Mn5Co2 [C2/c] by r2SCAN meta-GGA -> incompressibility 309 GPa
CoPt3Al4 [R3] by HSE06 hybrid DFT -> computed band gap 0.0 eV
BaSrPdAg [F-43m], neutral Ba vacancy, 32-atom cell, from the pure elements by r2SCAN meta-GGA -> ΔE$_{f}$ 1.8 eV
K2CdGeSe4 [I-42m], (001) surface, 6.8 Å film by HSE06 hybrid DFT -> γ$_{surf}$ 0.6 J/m²
AgCu$_{6}$(1 0 0) slab [Immm], 6.6 Å film by r2SCAN meta-GGA (remark: doubtful) -> DOS near E$_{F}$ (about ±0.2 eV) 0.275 states/eV per atom
ScFeAl [Amm2], neutral antisite Sc on the Al sublattice (next to 2 Al, 4 Fe and 6 Sc), 36-atom cell, from the pure elements by DFT (PBEsol) -> ΔE$_{f}$ 1.3 eV
TiTaNb [P3m1], neutral antisite Ta on the Nb sublattice, 27-atom cell by r²SCAN+SOC -> DOS near E$_{F}$ (about ±0.4 eV) 1.357 states/eV per atom
AgAu$_{3}$Sn [C2/c], neutral Sn vacancy defect, 30-atom cell by HSE06 hybrid DFT -> DOS near E$_{F}$ (about ±0.4 eV) 0.253 states/eV per atom
Ga5AlP2As4 [Cm] by PET-OMat-S (machine-learned potential) -> speed of sound (shear waves, polycrystal) 3.055 km/s, elastic-constant Debye temperature T$_{D}$ 355.8 K
Ni$_{3}$Bi$_{2}$Te$_{2}$ [C2/m] by HSE06 hybrid DFT (remark: doubtful: it includes the strain energy of another functional's geometry) -> enthalpy of formation -0.2 eV per atom
HfZr$_{2}$ [P6/mmm] by r2SCAN meta-GGA -> DOS near E$_{F}$ (about ±0.4 eV) 0.812 states/eV per atom
TaFeRhZn(1 1 0) slab [F-43m], 4.2 Å film by r2SCAN meta-GGA -> DOS near E$_{F}$ (about ±0.2 eV) 0.701 states/eV per atom, spin polarization near E$_{F}$ -45.89 %, maximum local spin moment 2.541 Bohr magnetons
Ir$_{4}$Rh$_{5}$ [I4/mmm] by r²SCAN+SOC -> DOS near E$_{F}$ (about ±0.2 eV) 0.994 states/eV per atom
In5P4As [R-3m], (11-20) surface, 3.9 Å film by r²SCAN+SOC -> computed band gap 0.0 eV
GaAlPSb [Pm] by r2SCAN meta-GGA -> cell length a 7.118 Å, b-axis length 4.106 Å, cell length c 10.06 Å
Fr$_{2}$GeP$_{2}$ [Ibam], neutral P vacancy defect, 30-atom cell, from the pure elements by r²SCAN+D3(BJ)-ATM -> ΔE$_{f}$ 1.8 eV
KLiS(1 0 0) slab [P4/nmm], 17.1 Å film by HSE06 hybrid DFT -> computed band gap 3.4 eV
Cs$_{2}$HgF$_{6}$ [Fm-3m], neutral F vacancy defect, 36-atom cell, from the pure elements by r2SCAN meta-GGA -> ΔE$_{f}$ 0.6 eV
Ag2Cu7 [I4/mmm], (110) surface, 5.8 Å film by r2SCAN meta-GGA -> nearest-neighbor distance averaged over all atoms 2.475 Å, slab thickness between the outermost nuclei 4.099 Å, shortest interatomic distance 2.378 Å
AgBC$_{4}$N$_{4}$ [P-43m] by M06-2X -> computed max. energy gap near E$_{F}$ 9.282 eV, computed HOMO-LUMO gap 9.282 eV
AgBi$_{2}$F$_{8}$ [C2/m] by DFT-LDA (remark: doubtful: it includes the strain energy of another functional's geometry) -> enthalpy of formation -2.1 eV per atom
TiRu$_{4}$Ge$_{3}$ [Pmmm] by r2SCAN meta-GGA -> elastic-constant Debye temperature T$_{D}$ 412.9 K
Mg2Rh [P-62m], (10-10) surface, 19.4 Å film by HSE06 hybrid DFT -> computed band gap 0.0 eV
Y$_{5}$Ir$_{2}$Pb [Fmmm], Ti on the Y site (3-fold site), 1 in 20 by DFT (PBEsol) -> DOS near E$_{F}$ (about ±0.4 eV) 0.965 states/eV per atom
Ca$_{2}$NbN$_{3}$ [C2/c] by r2SCAN meta-GGA -> average distance between Ca and its 5 nearest neighbours 2.418 Å
Ca$_{2}$V$_{2}$O$_{7}$(1 1 0) slab [C2/m], 16.7 Å film by r²SCAN+D3(BJ)-ATM -> CBM depth below vacuum 3.5 eV
CaPtGe [P21/c], (001) surface, 10.5 Å film by HSE06 hybrid DFT -> workfunction 3.7 eV
purple plague (AuAl$_{2}$), Sn on the Au site, 12.5% Sn by r2SCAN meta-GGA -> cell length a 6.059 Å, average distance from the dopant site to its 8 nearest neighbors 2.810 Å, relative variation of the volume per atom 2.454 %
LuSc3C2F4 [Cm] by HSE06 hybrid DFT -> average volume per atom 13 A^3/atom
CsBH$_{4}$, slab model of the (001) surface, about 14 Å thick (on the ordered crystal's own axes) by HSE06 hybrid DFT -> VBM depth below vacuum 7.3 eV
IrGe$_{4}$ [P3$_{1}$21], Sn on the Ge site (site 2 of 3), 1 in 24 by DFT (PBEsol) -> substitution energy 0.2 eV
SrMo$_{8}$C$_{9}$ [R3m], close pair by r2SCAN meta-GGA -> DOS near E$_{F}$ (about ±0.4 eV) 0.365 states/eV per atom, E(pair) − E(isolated defects) -3.551 eV